Compound, Space group, System, Method, Remark, Result
Cu2B2SeS3, "C2, monoclinic", "Se monovacancy (VSe), in the growth regime where the defect forms most readily", r²SCAN with HSE06 band edges, -, "formation energy (charge +2, Fermi level at VBM) 1.29 eV; formation energy (charge +1, Fermi level at VBM) 2.24 eV; formation energy (charge 0, Fermi level at VBM) 2.32 eV; formation energy (charge -1, Fermi level at VBM) 3.69 eV; formation energy (charge -2, Fermi level at VBM) 5.70 eV"
Mg(NH3)2Cl2, C2/m, "H vacancy, site 8j at 0.19 0.4 0.86, in equilibrium with the phases into which the crystal would decompose", r²SCAN+rVV10 with HSE06 band edges, "The perfect crystal gains by a distortion that a defect or a carrier set off in another calculation, so it is probably unstable at 0 K, and these numbers are for the undistorted form", "formation energy (charge +1, Fermi level at VBM) 1.09 eV; formation energy (charge 0, Fermi level at VBM) 2.20 eV; formation energy (charge -1, Fermi level at VBM) 5.46 eV"